Calculated properties

* VMoN2 (space group #164), +1.5% biaxial strain in the (0001) plane: DFT-PBEsol wavenumber of the lowest-lying optical phonon at the Brillouin zone centre (negative if imaginary) 227.0 cm^-1
* WTiSSe3 (space group #156), -4.5% biaxial strain in the (0001) plane: GFN1-xTB (tight binding) atomic volume 17.1 Å3/atom
* ordered Cd0.625Zn0.375S0.875Se0.125 (space group #156): DFT-PBE hole conductivity effective mass (directional harmonic mean) 0.456 m_e
* TiSi2O6 (space group C222), at 4 GPa: rev-vdW-DF2 atomic volume 15.2 Å3/atom
* TiTaNbCo9 (space group #99): MACE-MPA-0 (machine-learned potential) (remark: without LO-TO splitting) maximum zone-center phonon frequency (no LO-TO splitting) 272 cm^-1
* In5BN6 (space group #156): DFT (LDA) (remark: doubtful: it includes the strain energy of another functional's geometry) enthalpy of formation -0.08 eV atom⁻¹
* NaBiZr2O6 (space group #146), at 4 GPa: DFT-PBE calculated VBM–CBM gap 3.01 eV
* WSSe, sheet, +0.75% biaxial strain in its plane: DFT-PBE ΔE vs. the undeformed cell 1.728 meV atom⁻¹, mean normal membrane stress (tension positive) 1.168 N/m
* MgPtMnO4 (space group Imma), spins ferromagnetic: DFT-PBEsol cell length a 5.715 Å, unit cell dimension b 6.022 Å, c lattice constant 9.380 Å, volumetric mass density 6.961 g cm⁻³, mean nearest-neighbour distance 1.958 Å
* YSeH (space group #187), -1.2% uniaxial strain along [11-20]: DFT-PBEsol ΔE vs. the undeformed cell 1.389 meV atom⁻¹, σ (uniaxial, tension positive) -2.054 GPa
* Li2Mg2CO (space group #160), at 1.5 GPa: DFT-PBEsol calculated VBM–CBM gap 0.00 eV
* HfSb (space group Pm-3m), on the lattice of HfPb: DFT-PBE calculated VBM–CBM gap 0.00 eV
* KCuVN2 (space group #115): DFT (LDA) total magnetic moment per atom 0.02 μ_B/atom
* LiH (space group #225), -3% biaxial strain in the (111) plane, other dimensions held: DFT-PBEsol mean nearest-neighbour distance 1.947 Å, shortest H–X distance (X in the first shell) 1.947 Å, maximum first-shell bond length around hydrogen 1.947 Å
* zinc blende GaP: HSE03 calculated VBM–CBM gap 2.09 eV [experiment: band gap = 2.26 eV (approximate)]
* InAl5P2As4 (space group #25), +1.2% biaxial strain in the (010) plane: GFN1-xTB (tight binding) ΔE vs. the undeformed cell 2.277 meV atom⁻¹, average in-plane stress (σ_xx + σ_yy)/2 (tensile > 0) 1.348 GPa
* CoCu2 (space group P-3m1): EAM (force field) G_H 55.89 GPa, Young's modulus E in the Hill approximation 147.1 GPa, elastic stiffness constant C11 235.8 GPa, elastic stiffness constant C12 97.40 GPa, elastic stiffness constant C13 72.30 GPa, elastic stiffness constant C33 245.0 GPa
* ordered In0.25Ga0.75S (space group #156): DFT-HSE06 calculated VBM–CBM gap 2.13 eV
* ordered Mg0.75Zn0.25O (space group #65), -2.4% uniaxial strain along [010], other dimensions held: DFT-PBE ΔE vs. the undeformed cell 5.111 meV atom⁻¹, σ (uniaxial, tension positive) -6.959 GPa
* Sn2CGe (space group #160), +2% uniaxial strain along [1-100], other dimensions held: optB88-vdW calculated VBM–CBM gap 0.00 eV
* Na4SnS4 (space group P-421c): PET-OMAD-S (machine-learned potential) atomic volume 23.5 Å3/atom
* Hg2AsF (space group #187), +1.5% biaxial strain in the (0001) plane, other dimensions held: DFT-PBE (remark: doubtful) ΔE vs. the undeformed cell 3.450 meV atom⁻¹
* alpha-SnO (space group #129), +1% biaxial strain in the (001) plane: rVV10 (001) out-of-plane strain -0.970 %
* Lu2S3 (space group #167), +1% uniaxial strain along [11-20]: DFT-PBEsol hole conductivity effective mass (directional harmonic mean) 0.480 m_e, ΔE vs. the undeformed cell 0.479 meV atom⁻¹, σ (uniaxial, tension positive) 0.724 GPa